First-principles data

At the HSE06+D3(BJ) level, Rh3P3I5Cl (P31m) shows an enthalpy of mixing ΔH_mix from the P3m1 end members RhPCl2 and RhPI2 of 17.08 meV per atom.